Calculated properties

With r2SCAN, we obtain for β1-NiZn (+0.5% [110] uniaxial strain) a density of states within about 0.2 eV of the Fermi energy of 0.289 states/eV per atom.
Calculations on L12 Ni3Ge with revTPSS (remark: doubtful) yield a density of states within about 0.2 eV of the Fermi energy of 0.480 states/eV per atom.
Calculations on C1 Ge1 Si2 in R3m, #160 with SCAN yield a density of states within about 0.2 eV of the Fermi energy of 0.192 states/eV per atom.
With r2SCAN+D3(BJ), we obtain for Ag5 Cu1 Sn2 in Pmm2, #25 (-0.5% [010] uniaxial strain) a density of states within about 0.2 eV of the Fermi energy of 0.262 states/eV per atom.
With PBEsol, we obtain for PbSb in I-4m2 (remark: doubtful) a density of states within about 0.2 eV of the Fermi energy of 0.461 states/eV per atom and a Fermi velocity averaged over the Fermi surface of 10.16 10⁵ m/s.
With PBE, we obtain for 4H hexagonal Ag (+1.5% [1-100] uniaxial strain) a density of states within about 0.2 eV of the Fermi energy of 0.272 states/eV per atom and a Fermi velocity averaged over the Fermi surface of 13.56 10⁵ m/s.
With MS2, we obtain for O4 Si1 W1 in P4/mmm, #123 (at 5 GPa) a density of states within about 0.2 eV of the Fermi energy of 0.516 states/eV per atom.
With LDA, we obtain for AgGaSn in I4mm a density of states within about 0.2 eV of the Fermi energy of 0.420 states/eV per atom.
With SCAN, we obtain for Ca2 O6 Ti1 V1 in P4/mmm, #123 a density of states within about 0.2 eV of the Fermi energy of 0.178 states/eV per atom, a spin polarization ratio near the Fermi energy of 98.59 % and a largest on-site spin moment of 0.952 μB.
Calculations on Cu5 Pd1 Sn2 in Pm, #6 with LAK yield a density of states within about 0.2 eV of the Fermi energy of 0.286 states/eV per atom.
With LDA, we obtain for 1T-TaSe2 ((0001)-plane biaxial strain: -3%) a density of states within about 0.2 eV of the Fermi energy of 0.434 states/eV per atom, a Fermi velocity averaged over the Fermi surface of 6.712 10⁵ m/s, an E_strained − E_unstrained of 23.35 meV per atom and a ⟨σ∥⟩ (tension positive) of -6.311 GPa.
Calculations on PtCu6 in R-3m (-3% biaxial strain in the (0001) plane) with WC yield a density of states within about 0.2 eV of the Fermi energy of 0.321 states/eV per atom.